First-principles data

r2SCAN run on La5Th3Ge6 [Amm2], (001) surface, another cut finished: surface energy = 0.91 J/m2
r2SCAN run on monoclinic Cu3Ge2La4O6(001) surface [C2/m, No. 12] finished: surface energy = 0.38 J/m2
r2SCAN run on ScH2I [Pcca], (010) surface finished: surface energy = 0.02 J/m2
r2SCAN run on chalcopyrite BeSiAs2 [I-42d], (116) surface finished: surface energy = 1.14 J/m2
PBEsol run on orthorhombic B3PtV(151) surface [Cmcm, No. 63] finished: surface energy = 1.57 J/m2
r2SCAN run on cubic LaPd3Se4(211) surface [Pm-3n, No. 223] finished: surface energy = 0.67 J/m2
r2SCAN run on rhombohedral Ba3N2O12Si6(01-15) surface [R-3, No. 148] finished: surface energy = 0.97 J/m2
r2SCAN run on trigonal Mo5TaTe8(01-12) surface [P31, No. 144] finished: surface energy = 0.38 J/m2
r2SCAN run on rhombohedral B2Pd3(10-14) surface [R-3c, No. 167] finished: surface energy = 1.52 J/m2
r2SCAN+rVV10 run on monoclinic tantalum oxytriiodide(001) surface [C2/m, No. 12] finished: surface energy = 0.14 J/m2
r2SCAN run on orthorhombic N2O3Si3(100) surface [Cmc21, No. 36] (remark: may be polar) finished: surface energy = 2.56 J/m2
r2SCAN run on tetragonal calcium pyroarsenate(102) surface [P41212, No. 92] finished: surface energy = 0.89 J/m2
r2SCAN+rVV10 run on orthorhombic AgInSSe(110) surface [I212121, No. 24] finished: surface energy = 0.51 J/m2
r2SCAN run on ZnUO4 [P2/c], (110) surface finished: surface energy = 0.61 J/m2
r2SCAN run on hexagonal Cu8Ge3Ni(10-10) surface [P63, No. 173], treated as non-magnetic finished: surface energy = 1.24 J/m2
PBEsol run on orthorhombic CuHf3InIr2Sb2(101) surface [Imm2, No. 44] (remark: may be polar) finished: surface energy = 1.73 J/m2